Calculated properties

(2,2'-bipyridine)tetrachloroplatinum(IV) (PtC₁₀N₂H₈Cl₄) in P1̄, no. 2 was studied in r2SCAN+rVV10, where its calculated electronic band gap equals 2.46 eV.
Sc₃Rh₂Ag in P4/mmm, no. 123 was studied in DFT-r2SCAN, where its shear modulus μ equals 44.9 GPa, its E equals 120 GPa, its lateral contraction ratio ν equals 0.33, its ρ equals 7.02 g/cm3, its incompressibility K equals 119 GPa and its universal anisotropy factor AU equals 0.09.
Within r2SCAN+rVV10, ordered CdTe₀.₅S₀.₅ in I4̄2d, no. 122 is found to have a bulk modulus divided by modulus of rigidity of 3.47, a speed of longitudinal sound waves of 3.63 km/s, a transverse wave speed cT of 1.66 km/s, an average sound speed v_avg of 1.87 km/s, a θD of 180 K and a minimum lattice contribution to the thermal conductivity of 0.41 W/mK.
Within r2SCAN+rVV10, NaTl₃Np₂S₆ in C2/m, no. 12 is found to have a volume of 26.1 Å3/atom.
Within DFT-r2SCAN, Cs₂CdSnF₆ in P4/mmm, no. 123 is found to have an electric field gradient Vzz at Sn of 6.36 ×10²¹ V/m² and a (Vxx − Vyy)/Vzz at the Sn site of 0.00.
Within DFT-r2SCAN, HoPtGe in Pnma, no. 62 is found to have a density of states at the Fermi energy including spin-orbit interaction of 0.39 per eV per atom.
Within DFT-r2SCAN, MnNi₁₄Pt in Amm2, no. 38 is found to have a volume of 11.1 Å3/atom.
Within DFT-r2SCAN, PdPt₃Al₄ in R3, no. 146 is found to have a free-carrier plasma frequency of 3.01 eV, a √⟨v_F²⟩ of 5.36 ×10⁵ m/s, a ρλ of 31.2 ×10⁻¹⁶ Ω m², a minimum plasma energy ħω_p of 2.81 eV, a maximum Drude plasma frequency of 3.10 eV and a resistivity–mean free path product along the best axis of 29.4 ×10⁻¹⁶ Ω m².
Within DFT-r2SCAN, Cu₂AgAu in Fm3̄m, no. 225 is found to have an interband imaginary permittivity ε″ at 3 eV of 5.5 and an interband imaginary permittivity ε″ at 5 eV of 3.8.
Mg₂Pt₃Zn in P3̄m1, no. 164 was studied in DFT-r2SCAN, where its real permittivity ε′ at 633 nm equals -9.8 and its imaginary part of the dielectric function at 633 nm equals 14.
Within DFT-r2SCAN, V₆GaP in Pm3̄, no. 200 is found to have a net spin moment of 0.12 Bohr magnetons per atom.
Ga-jadeite (NaGaSi₂O₆) was studied in DFT-r2SCAN, where its electric field gradient Vzz at Na equals 1.34 ×10²¹ V/m², its (Vxx − Vyy)/Vzz at the Na site equals 0.08, its absolute value of eQV_zz/h at the sodium nucleus equals 3.37 MHz, its frequency of the uppermost Na NQR line equals 1.69 MHz, its electric field gradient Vzz at Ga equals -0.97 ×10²¹ V/m² and its (Vxx − Vyy)/Vzz at the Ga site equals 0.14.
Eu₂GeMoO₈ in I4̄, no. 82 was studied in DFT-r2SCAN, where its ΔE_hull equals 0.0 meV/atom, its cohesive energy Ec equals 5.65 eV atom⁻¹ and its ρ equals 6.66 g/cm3.
C₁₀H₆CrO₅ in P1̄, no. 2 was studied in r2SCAN+rVV10 shifted to the HSE06 gap, where its principal refractive index at 589 nm (axis inclined 49° to c) equals 1.92, its index of refraction at 34° to the a-axis for a wavelength of 589 nm equals 1.96 and its refractive index at 589 nm in a direction 40° from the b axis equals 2.09.
Within DFT-r2SCAN, EuCuO2 in R-3m is found to have a B0 of 107 GPa.
Within DFT-r2SCAN, K2Li2P2O7 in C2/c is found to have a conduction-band effective mass of 0.58 m₀.